Computed values

Task: estimate the r²SCAN+U result for Li4Ca2FeSiO8 (#111).
Answer: calculated energy band gap 0.69 eV